When CaIn2Sb (P4/mmm) (on the lattice of CaIn2Bi) is calculated with r2SCAN (remark: doubtful), the average electron speed at the Fermi level is 7.645 10⁵ m/s. We ran r²SCAN+rVV10 on InAgPdPt (Pmmm) (remark: doubtful) and found that its average electron speed at the Fermi level is 6.073 10⁵ m/s. When LuYSi2 (Amm2) is calculated with HSE06, the average electron speed at the Fermi level is 5.766 10⁵ m/s, the G_Hill is 73.13 GPa, the E_Hill is 175.5 GPa, the Hill-averaged Poisson ratio is 0.200, the aggregate compressional wave velocity V_P is 5.527 km s⁻¹ and the isotropic aggregate V_S is 3.385 km s⁻¹. When BiSnAu2 (P-6m2) is calculated with PBEsol, the average electron speed at the Fermi level is 8.285 10⁵ m/s and the energy relative to the Cm phase is 16.33 meV/atom. We ran r2SCAN on RhTi (P4/mmm) (-3% uniaxial deformation along [001]) and found that its average electron speed at the Fermi level is 3.438 10⁵ m/s and its uniaxial tensile stress (negative in compression) is -2.764 GPa. We ran HSE06 on γ-CuTi-type AgTi (uniaxially strained by +1.6% along [110], zero transverse strain) (remark: doubtful) and found that its average electron speed at the Fermi level is 5.353 10⁵ m/s. We ran HSE06 on In3Mg (Pm-3m) (remark: doubtful) and found that its average electron speed at the Fermi level is 14.94 10⁵ m/s. We ran HSE06 on Au3Sn (Fm-3m) (remark: doubtful) and found that its average electron speed at the Fermi level is 12.14 10⁵ m/s. When PdGe (Cmcm) is calculated with r2SCAN (remark: doubtful), the average electron speed at the Fermi level is 6.651 10⁵ m/s. When MoZr2Cd (P4/mmm) is calculated with MS-B86bl (remark: doubtful), the average electron speed at the Fermi level is 3.598 10⁵ m/s. When L12 Ni3Sn (Pm-3m) (-2.4% uniaxial strain along [001]) is calculated with MS-B86bl, the average electron speed at the Fermi level is 1.550 10⁵ m/s, the E(ε) − E(0) is 3.159 meV/atom and the uniaxial tensile stress (negative in compression) is -3.371 GPa. We ran HSE12s on NiAs-type ScTe (remark: doubtful) and found that its average electron speed at the Fermi level is 4.889 10⁵ m/s. When ScPt2Zn (P4/mmm) is calculated with r2SCAN (remark: doubtful), the average electron speed at the Fermi level is 7.896 10⁵ m/s. We ran SCAN+rVV10 on GaCuNi2 (P4/mmm) (in the Ni2CuSn lattice) (remark: doubtful) and found that its average electron speed at the Fermi level is 3.117 10⁵ m/s. When AlNb3 (P4/mmm) is calculated with r2SCAN (remark: doubtful), the average electron speed at the Fermi level is 3.377 10⁵ m/s. When Cu3Pt (Pm-3m) (-2% biaxial strain parallel to (110)) is calculated with vdW-DF (remark: doubtful), the average electron speed at the Fermi level is 6.126 10⁵ m/s. When Pt2CoCr (P4/mmm) (+4.5% biaxial strain parallel to (001)) is calculated with r2SCAN (remark: doubtful), the average electron speed at the Fermi level is 2.701 10⁵ m/s. We ran r2SCAN on SnTi3 (Pm-3m) (+1.6% biaxial strain parallel to (001)) and found that its average electron speed at the Fermi level is 1.856 10⁵ m/s, its E(ε) − E(0) is 2.703 meV/atom and its average in-plane stress (σ_xx + σ_yy)/2 (tensile > 0) is 1.271 GPa. We ran PBEsol on NiAs-type ZrTe (remark: doubtful) and found that its average electron speed at the Fermi level is 3.273 10⁵ m/s. We ran LAK on CsCl-type YSb (Pm-3m) (remark: doubtful) and found that its average electron speed at the Fermi level is 3.538 10⁵ m/s. When Bi2In (P6/mmm) is calculated with r2SCAN (remark: doubtful), the average electron speed at the Fermi level is 10.75 10⁵ m/s. When L1₂-ordered AgPt3 (-1% uniaxial deformation along [110]) is calculated with LDA, the average electron speed at the Fermi level is 4.187 10⁵ m/s. When auricupride (Cu3Au) is calculated with PBEsol (remark: doubtful), the average electron speed at the Fermi level is 8.251 10⁵ m/s. We ran PBEsol on TaRu2In (Fm-3m) and found that its average electron speed at the Fermi level is 2.765 10⁵ m/s.